Calculated properties

1. Cd3SrO4 (space group Cmmm): r²SCAN shifted to the HSE06 gap long-wavelength limit of the optical refractive index n∞ 2.18, electronic dielectric constant 4.74, refractive index n (λ = 589 nm) 2.37, long-wavelength refractive-index anisotropy 0.015, 589 nm birefringence 0.020, direct absorption onset at α = 1 μm⁻¹ 2.21 eV
2. Pu3YLi4S8 (space group R-3m): r²SCAN shifted to the HSE06 gap long-wavelength limit of the optical refractive index n∞ 2.42, electronic dielectric constant 5.87, refractive index n (λ = 589 nm) 2.85, long-wavelength refractive-index anisotropy 0.255, 589 nm birefringence 0.536, direct absorption onset at α = 1 μm⁻¹ 2.12 eV
3. AgGaSiSe4 (space group I-4): r²SCAN+rVV10 shifted to the HSE06 gap long-wavelength limit of the optical refractive index n∞ 2.57, electronic dielectric constant 6.58, refractive index n (λ = 589 nm) 2.76, long-wavelength refractive-index anisotropy 0.061, 589 nm birefringence 0.061, νd 10
4. Na3Sr2EuSb2As (space group Amm2): r²SCAN+rVV10 shifted to the HSE06 gap long-wavelength limit of the optical refractive index n∞ 2.66, electronic dielectric constant 7.09, refractive index n (λ = 589 nm) 2.94, long-wavelength refractive-index anisotropy 0.085, 589 nm birefringence 0.296, direct absorption onset at α = 1 μm⁻¹ 1.46 eV
5. Li2Ni3P4O14 (space group P21/c): r²SCAN+U shifted to the HSE06 gap long-wavelength limit of the optical refractive index n∞ 1.67, electronic dielectric constant 2.80, refractive index n (λ = 589 nm) 1.69, long-wavelength refractive-index anisotropy 0.009, 589 nm birefringence 0.010, νd 65
6. Tc2AcNaO8 (space group I-4): r²SCAN shifted to the HSE06 gap long-wavelength limit of the optical refractive index n∞ 2.15, electronic dielectric constant 4.62, refractive index n (λ = 589 nm) 1.98, long-wavelength refractive-index anisotropy 0.093, 589 nm birefringence 0.293, direct absorption onset at α = 1 μm⁻¹ 1.79 eV
7. Rb2Pu3O14Te2 (space group P-1): r²SCAN shifted to the HSE06 gap long-wavelength limit of the optical refractive index n∞ 1.94, electronic dielectric constant 3.75, refractive index n (λ = 589 nm) 2.02, long-wavelength refractive-index anisotropy 0.124, 589 nm birefringence 0.159, νd 13
8. C17H12BrF5N2 (space group P1): r²SCAN+rVV10 shifted to the HSE06 gap long-wavelength limit of the optical refractive index n∞ 1.73, electronic dielectric constant 3.01, refractive index n (λ = 589 nm) 1.77, long-wavelength refractive-index anisotropy 0.244, 589 nm birefringence 0.268, νd 27
9. C14H11NO2 (space group P-1): r²SCAN+rVV10 shifted to the HSE06 gap long-wavelength limit of the optical refractive index n∞ 1.88, electronic dielectric constant 3.55, refractive index n (λ = 589 nm) 1.97, long-wavelength refractive-index anisotropy 0.577, 589 nm birefringence 0.709, νd 12
10. CsMg4BiSb2 (space group P4/mmm): r²SCAN shifted to the HSE06 gap with spin–orbit coupling long-wavelength limit of the optical refractive index n∞ 2.95, electronic dielectric constant 8.68, refractive index n (λ = 589 nm) 3.58, long-wavelength refractive-index anisotropy 0.004, 589 nm birefringence 0.049, direct absorption onset at α = 1 μm⁻¹ 1.80 eV
11. Ba2HI2F (space group P-4m2): r²SCAN+rVV10 shifted to the HSE06 gap long-wavelength limit of the optical refractive index n∞ 1.99, electronic dielectric constant 3.95, refractive index n (λ = 589 nm) 2.04, long-wavelength refractive-index anisotropy 0.007, 589 nm birefringence 0.005, νd 25
12. HoTbTl2S4 (space group P2/m): r²SCAN+rVV10 shifted to the HSE06 gap long-wavelength limit of the optical refractive index n∞ 2.58, electronic dielectric constant 6.68, refractive index n (λ = 589 nm) 2.76, long-wavelength refractive-index anisotropy 0.078, 589 nm birefringence 0.097, direct absorption onset at α = 1 μm⁻¹ 3.25 eV